Computed values

## Zn7SeTe6 (space group R3m, #160), neutral V_Te (site 5 of 6), 42-atom simulation cell
DFT-PBEsol results
mean outward displacement of first-shell atoms from the defect site: -0.417 Å
largest displacement of a host atom: 0.856 Å